First-principles data

With MS-B86bl, we obtain for tetragonal Mo4Ta5Hf(101) (P4/mmm) (12.6 Å film) a DOS within ~0.2 eV of E_F of 0.968 states/eV per atom. With MS-PBEl, we obtain for tetragonal Mg2Ba3(110) (P4/mmm) (9.1 Å film) a DOS within ~0.2 eV of E_F of 1.282 states/eV per atom. Calculations on rhombohedral AlZn2PtY4 (R-3m) with HSE yield a DOS within ~0.2 eV of E_F of 0.410 states/eV per atom. Calculations on trigonal AlPd6La2 (P-3m1) with HSE yield a DOS within ~0.2 eV of E_F of 0.232 states/eV per atom.